crystal, system, method, remark, result
free-standing (101) slab of tetragonal (P42/nmc) HfO2 with 6 cation layers, "indexed on a 3.6 × 3.6 × 5.2 Å cell, 1×2 cell, bare, doped with 2 La for Hf and 1 O vacancy per 89 Å² cell, dopants in the middle layers", r²SCAN on r²SCAN+rVV10 geometries, not checked against measurements; the doped film is only metastable, solution energy (taking up hexagonal La2O3 and giving off monoclinic HfO2) 0.114 eV per La; magnitude of the change on doping in the vacuum-level step 0.11 eV
a free-standing (101) film of 6 cation layers cut from tetragonal (P42/nmc) Hf0.5Zr0.5O2, "indexed on a 3.6 × 3.6 × 5.2 Å cell, Hf and Zr in alternate planes, bare, doped with 1 La for Hf and 1 interstitial H per 45 Å² cell, dopants in the outermost cation layer", one-shot HSE06 on r²SCAN+rVV10 orbitals and geometries, not checked against measurements, solution energy (taking up hexagonal La2O3 and H2O and giving off monoclinic HfO2) -2.402 eV per La
freestanding (-111)-oriented monoclinic ZrO2 (P21/c) thin film with a thickness of 6 cation layers, "bare, doped with 1 La for Zr and 1 interstitial H per 44 Å² cell, dopants in the middle layers", r²SCAN on r²SCAN+rVV10 geometries, not checked against measurements, solution energy (taking up hexagonal La2O3 and H2O and giving off monoclinic ZrO2) 0.817 eV per La; magnitude of the change on doping in the vacuum-level step 0.58 eV